Calculations on MnCoPt3Pd3 (space group P-4m2) (-2.4% uniaxial strain along [001]) with DFT-PBE yield a mean transverse normal strain of 0.973 %.